## thermal ALD of CoAl on Al/Co-terminated CoAl(110) from Co(EtCp)2, then Al(C2H5)3, doses: 10 Pa for 2 s then 100 Pa for 10 s, with 5 s purges
a mean-field microkinetic model on optB88-vdW//rev-vdW-DF2 (worse than guessing on published processes) results
remark: this model missed its lab check; the model has no sink for the precursor's carbon, so any that stays limits growth; no growth of CoAl, with solid C favoured; that may be false, as this functional puts deposition too far uphill
net Al loading per cycle at T = 100 °C: 0.00 atoms/nm²
net Co loading per cycle at T = 100 °C: 0.00 atoms/nm²
net Al loading per cycle at T = 200 °C: 0.00 atoms/nm²
net Co loading per cycle at T = 200 °C: 0.00 atoms/nm²
net Al loading per cycle at T = 300 °C: 0.00 atoms/nm²
net Co loading per cycle at T = 300 °C: 0.00 atoms/nm²

## thermal atomic layer deposition of RuAl from sequential pulses of RuF5 and AlH3(N(CH3)3) on the Al-terminated RuAl(100) surface, doses: 10 Pa for 2 s then 100 Pa for 10 s, with 5 s purges
a mean-field microkinetic model on rev-vdW-DF2 (worse than guessing on published processes) results
remark: this model missed its lab check; some by-products' volatility is assumed; saturation is unsure, as dense layers rebuild the surface; by-products leave only because the model's crowding weakens their binding; the cycles deposit an excess of the co-reactant's metal, off the film's composition; the amount may depend on the film's assumed reach; the co-reactant alone keeps depositing its own metal; the outcome rests on a by-product's vapour pressure, which is very unsure
net Al loading per cycle at T = 400 °C: 10000 atoms/nm²
net Ru loading per cycle at T = 400 °C: 5.9 atoms/nm²

## thermal ALD of RhAl on Al/Rh-terminated RhAl(110) from Rh(acac)3, then Al(C2H5)3, doses: 10 Pa for 2 s then 100 Pa for 10 s, with 5 s purges, acac: acetylacetonate
a mean-field microkinetic model on optB88-vdW//rev-vdW-DF2 (worse than guessing on published processes) results
remark: this model missed its lab check; the model has no sink for the precursor's carbon, so any that stays limits growth; no growth of RhAl, with solid C favoured; that may be false, as this functional puts deposition too far uphill
net Al loading per cycle at T = 100 °C: 0.00 atoms/nm²
net Rh loading per cycle at T = 100 °C: 0.00 atoms/nm²

## AB-type thermal Al3Sc ALD on Al/Sc-terminated Al3Sc(111) with ScI3 as pulse A and AlH3(N(CH3)3) as pulse B, doses: 10 Pa for 2 s then 100 Pa for 10 s, with 5 s purges
a mean-field microkinetic model on optB88-vdW//rev-vdW-DF2 (worse than guessing on published processes) results
remark: this model missed its lab check; some by-products' volatility is assumed; saturation is unsure, as dense layers rebuild the surface; the cycles deposit an excess of the co-reactant's metal
net Al loading per cycle at T = 300 °C: 1.2e+07 atoms/nm²
net Sc loading per cycle at T = 300 °C: 0.14 atoms/nm²